{"formula": "HfO2:Sr (Pca2₁, 3.12% cation-site substitution, 1.56% of O sites vacant for charge balance)", "case": "lattice-matched to the polar phase's (111) plane under -1% biaxial strain, own minimum-energy orientation, cation disorder from a single Hf31SrO63 SQS", "xc": "DFT (LDA)", "remark": "not checked against measurements", "film energy relative to the polar orthorhombic phase (Pca2_1) film [meV per formula unit]": 0.0}
{"formula": "monoclinic P21/c HfO2", "case": "polar-phase (111) in-plane lattice, ε∥ = 0%, this phase in its lowest-energy epitaxial orientation", "xc": "HSE06 on r2SCAN+rVV10 geometries", "remark": "not checked against measurements; the monoclinic phase is strongly distorted", "film energy relative to the polar orthorhombic phase (Pca2_1) film [meV per formula unit]": 9.7}